Computed values

Calculations on Li2Au2SeS (C2/m) (-0.5% biaxial strain in the (010) plane) with HSE06 hybrid DFT (remark: doubtful: two programs disagree under PBEsol) yield a lattice parameter a of 10.56 Å, a b of 4.649 Å, a c lattice constant of 11.64 Å and a first-shell Li bond distance (max.) of 3.029 Å.
With r2SCAN meta-GGA, we obtain for Ac$_2$SH$_4$ (R$\bar{3}$m) a bulk elastic modulus of 68 GPa.
Calculations on MgCd$_4$STe$_4$ (I$\bar{4}$m2) with DFT (PBEsol) yield a bulk elastic modulus of 43 GPa.
Calculations on rammelsbergite (NiAs2) (Pnnm) (+1.5% biaxial strain in the (001) plane) with PET-OMat-S (machine-learned potential) yield an E$_{strained}$ − E$_{unstrained}$ of 3.455 meV per atom and a mean biaxial stress (tension positive) of 2.155 GPa.
With DFT-LDA, we obtain for NbMnRuGa (F-43m) a volume of 13.4 Å3/atom.
With PET-OMat-S (machine-learned potential), we obtain for Sc$_3$Pb$_7$ (Cmmm) (remark: without LO-TO splitting) a highest Γ-point phonon frequency of 155 cm-1.
With r2SCAN meta-GGA, we obtain for V$_4$MoSi$_3$ (I4/mcm) a theoretical bandgap of 0.00 eV.
With vdW-DF2, we obtain for Pt5Cu (P-62m) a density of states within about 0.2 eV of the Fermi energy of 1.612 states/eV per atom.
With r2SCAN meta-GGA, we obtain for Mg$_2$Zn$_2$S$_2$TeSe (Pm) (with the lattice vectors of Mg$_2$Cd$_2$S$_2$TeSe) a median photon energy hν for optical transitions of 5.824 eV.
With BEEF-vdW, we obtain for Hf3NbRu3Co (Amm2) (on the lattice of Ti3NbRu3Co) a density of states within about 0.2 eV of the Fermi energy of 0.728 states/eV per atom.
With PET-OMat-S (machine-learned potential), we obtain for Ta$_3$Mo$_2$CN$_4$ (P3m1) a lowest Γ-point phonon frequency excluding acoustic modes (imaginary reported as negative) of 77.59 cm-1.
With DFT (PBEsol), we obtain for C$_4$H$_{10}$Cl$_2$N$_6$O$_4$Zn (P2$_1$/c) (remark: without LO-TO splitting) a highest Γ-point phonon frequency of 3397 cm-1.